Simulation summary

- scheelite-type barium molybdate, substitutional Ga impurity at the Mo site (Ga<sub>Mo</sub>), doped with 25% gallium: PBEsol total spin moment m<sub>s</sub> of the cell 3 Bohr magnetons, max. atomic spin moment m<sub>s</sub> 0.599 Bohr magnetons
- Mn<sub>4</sub>SnO<sub>8</sub> (C2/m, monoclinic), neutral missing O atom (v<sub>O</sub>) (site 1 of 3), supercell of 26 atoms: PBEsol (remark: not the ground state) total spin moment m<sub>s</sub> of the cell 32 Bohr magnetons, max. atomic spin moment m<sub>s</sub> 3.369 Bohr magnetons
- Cd<sub>5</sub>STe<sub>4</sub> (Cm, monoclinic), (010) facet, 4.5 Å thick film: N12 electron affinity (EA) 3.18 eV
- La<sub>6</sub>CN<sub>2</sub> (P-1, triclinic), (001) facet, 8.3 Å thick film: PBEsol γ<sub>surf</sub> 0.74 J m-2
- Zr2O (Pnnm): PBEsol V/N 15.4 Å³ per atom
- MgSc<sub>3</sub>In<sub>2</sub>, (110) film, thickness ≈ 8 Å, Ga substituted for the outermost In: LDA WF 3.91 eV
- ScPt<sub>2</sub>In (Fm-3m, cubic), (110) facet, 4.6 Å thick film: r²SCAN+SOC (remark: doubtful: it includes the strain energy of another functional's geometry) γ<sub>surf</sub> 1.17 J m-2
- Au2BrI (Cmme), neutral I interstitial, 32-atom cell: rev-vdW-DF2 calculated largest gap near E<sub>F</sub> 1.199 eV, calculated highest occupied to lowest unoccupied eigenvalue gap 0.000 eV
- chalcopyrite silver aluminium telluride, substitutional W impurity at the Ag site (W<sub>Ag</sub>), 1/8 substitution: AM05 (remark: doubtful: a missing or small moment may come from starting with too little spin, or none) total spin moment m<sub>s</sub> of the cell 0.976 Bohr magnetons, max. atomic spin moment m<sub>s</sub> 0.544 Bohr magnetons
- Pd<sub>4</sub>NiCuSn<sub>2</sub> (Pmmm, orthorhombic), substitutional Zn impurity at the Ni site (Zn<sub>Ni</sub>), 1/4 substitution: r²SCAN+rVV10 energy of substitution 0.18 eV
- HfCu2 (I4/mmm), (110) surface, 6.9 Å film: PET-OMat-S (machine-learned potential) γ<sub>surf</sub> 1.50 J m-2
- Hf<sub>5</sub>Bi<sub>4</sub> (I4/m, tetragonal): PET-OMat-S (machine-learned potential) softest optical mode frequency at q = 0 (negative if unstable) 36.87 1/cm
- Sr2CuGa (R3m), (11-20) surface, 6.5 Å film: HSE06 WF 2.75 eV
- Ta<sub>4</sub>Cr<sub>7</sub>Mo (C222<sub>1</sub>, orthorhombic), middle pair: SevenNet-0 (machine-learned potential) pair binding energy (negative = bound) -0.095 eV
- KCdN3O6 (R3), neutral N vacancy, 33-atom cell: PBEsol calculated highest occupied to lowest unoccupied eigenvalue gap 0.533 eV
- L12 NbRu<sub>3</sub>: LDA mean density of states in a window of roughly ±0.4 eV centred on E<sub>F</sub> 1.116 states/eV per atom
- VB<sub>3</sub> (R-3m, rhombohedral), (11-20) facet, 5.8 Å thick film: HSE06 mean density of states in a window of roughly ±0.2 eV centred on E<sub>F</sub> 0.195 states/eV per atom
- YZn<sub>2</sub>Ga (P6<sub>3</sub>/mmc, hexagonal), (10-10) facet, 7.4 Å thick film: PET-OMat-S (machine-learned potential) γ<sub>surf</sub> 1.10 J m-2
- PtSe (Fm-3m, cubic): SevenNet-l3i5 (machine-learned potential) bulk modulus 137 GPa
- LaRu<sub>2</sub>Sb<sub>2</sub> (I4/mmm, tetragonal): r²SCAN mean density of states in a window of roughly ±0.2 eV centred on E<sub>F</sub> 0.440 states/eV per atom
- InBi<sub>2</sub>Te<sub>4</sub> (R-3m, rhombohedral), neutral antisite Te on the In sublattice (Te<sub>In</sub>), supercell size: 28 atoms, reference: pure elements: r²SCAN+D3(BJ) formation energy 1.57 eV
- Pd<sub>9</sub>Cu<sub>2</sub>Bi (P4/mmm, tetragonal): r²SCAN mean density of states in a window of roughly ±0.4 eV centred on E<sub>F</sub> 0.782 states/eV per atom
- GaAl3As2Sb2 (P-4m2), neutral Ga interstitial, 32-atom cell, from the pure elements: LDA (remark: doubtful: it includes the strain energy of another functional's geometry) formation energy 1.82 eV
- La4YSe5 (I4/mmm), (110) surface, 8.9 Å film: PET-OMAD-S (machine-learned potential) γ<sub>surf</sub> 0.44 J m-2
- SrCa<sub>2</sub>Zn<sub>2</sub> (I4/mmm, tetragonal), (100) facet, 9.8 Å thick film: LDA mean density of states in a window of roughly ±0.2 eV centred on E<sub>F</sub> 0.897 states/eV per atom
- Ag<sub>3</sub>Cu<sub>2</sub>Al<sub>3</sub> (P3m1, trigonal), (11-20) facet, 4.3 Å thick film: HSE06 (remark: doubtful) mean density of states in a window of roughly ±0.2 eV centred on E<sub>F</sub> 0.312 states/eV per atom
- TaRu<sub>3</sub> (R-3m, rhombohedral): r²SCAN-L mean density of states in a window of roughly ±0.4 eV centred on E<sub>F</sub> 1.103 states/eV per atom
- C15 TaCo2 (Fd-3m): PBEsol+SOC mean density of states in a window of roughly ±0.4 eV centred on E<sub>F</sub> 1.489 states/eV per atom, max. atomic spin moment m<sub>s</sub> 0.362 Bohr magnetons, maximum on-site orbital magnetic moment (absolute value) 0.040 Bohr magnetons
- Pb3SSeTe (P3m1), Bi substituting for Se (site 2 of 2), 1 in 6: LDA (remark: doubtful: it includes the strain energy of another functional's geometry) energy of substitution 1.88 eV
- Ti<sub>2</sub>Zr<sub>2</sub>MoC<sub>5</sub> (R3m, rhombohedral): PBEsol mean density of states in a window of roughly ±0.4 eV centred on E<sub>F</sub> 0.272 states/eV per atom
- α-tantalum hemicarbide, substitutional La impurity at the Ta site (La<sub>Ta</sub>), 1/18 substitution: r²SCAN energy of substitution 4.71 eV
- ZrNbSn<sub>2</sub>Te<sub>8</sub> (Pm, monoclinic): rev-vdW-DF2 mean density of states in a window of roughly ±0.4 eV centred on E<sub>F</sub> 0.528 states/eV per atom